DFT results

When a single NbOI2-type layer of NbOFCl placed with F at the top and Cl at the bottom (polar initial guess, then relaxed) is calculated with GGA-PBEsol (remark: not checked against measurements; another form is lower than the polar one), the lattice parameter along the metal-oxygen chain axis is 3.841 Å, the halogen-bridged-axis lattice constant is 6.311 Å, the out-of-plane distance Δz between the two surface atomic planes is 3.48 Å, the M–M bond alternation across the halogen bridges, long minus short is 0.673 Å, the 2D in-plane polarization P_in is 118 pC/m and the electrostatic potential step ΔV (upper minus lower vacuum) is -0.995 V.